cubic ordered Mg0.125Zn0.875Se [F-43m], zinc-site rhodium (RhZn), ordered compound, not a random alloy, Wyckoff site 4b, 4 × Se at d_avg = 2.47 Å / HSE06 / nearest-neighbour Rh–Se distance, charge state +1: 2.41 Å / off-center distance of the Rh dopant, charge state +1: 0.05 Å / nearest-neighbour Rh–Se distance, charge state 0: 2.50 Å / off-center distance of the Rh dopant, charge state 0: 0.02 Å / nearest-neighbour Rh–Se distance, charge state -1: 2.52 Å / off-center distance of the Rh dopant, charge state -1: 0.19 Å